DFT results

diamond(111), with one H on each top C atom, after replacing 9.1 H per nm² by Cl, removal of one surface atom as CCl(g), 0.88 nm² cell; rev-vdW-DF2//r²SCAN+rVV10 (remark: not checked against measurements; an upper bound); removal energy (at the easiest site found, with any ligands taken from the surface): 8.49 eV